With GGA-PBEsol, we obtain for the rearranged defect that began as C on Rh's site in RhSi (Pnma) (remark: not checked against measurements; a host atom left its site as it relaxed) a defect formation energy relative to the lowest-energy C site at the Rh-rich limit where a native defect becomes spontaneous of 3.71 eV, a defect formation energy relative to the lowest-energy C site at the Si-rich limit where a native defect becomes spontaneous of 0.00 eV and a formation energy relative to the most stable C site, at the midpoint of the chemical potential range of 0.69 eV.